We ran LDA on ordered Ba0.5Ca0.5PtO3 (space group Amm2) (remark: doubtful: it includes the strain energy of another functional's geometry) and found that its mixing energy relative to CaPtO3 and BaPtO3 in the Cmcm structure is 34.60 meV per atom.